{"compound": "Rb2Cu9S6", "space_group": "Pmm2", "method": "r²SCAN", "calculated bandgap [eV]": 0.00}